Within GGA-PBEsol, wurtzite ZnO with 50% Ca on the cation sublattice (stress-free, one quasi-random Zn24Ca24O48 cell) (remark: the same calculation in r2SCAN+rVV10 missed its lab check) is found to have an optical permittivity perpendicular to c of 3.94 and an optical permittivity along c of 3.98.
wurtzite GaN co-doped with Be (12.5% of cation sites) and Ge (12.5% of cation sites) (stress-free, one quasi-random Ga36Be6Ge6N48 cell) was studied in r2SCAN+rVV10 (remark: this method missed its lab check), where its optical permittivity perpendicular to c equals 5.35 and its optical permittivity along c equals 5.55.
wurtzite GaN co-doped with Ca (16.7% of cation sites) and Zr (16.7% of cation sites) ((0001) film at 0% biaxial strain, one quasi-random Ga32Ca8Zr8N48 cell) was studied in LDA (remark: the same calculation in r2SCAN+rVV10 missed its lab check), where its optical permittivity perpendicular to c equals 6.43 and its optical permittivity along c equals 6.55.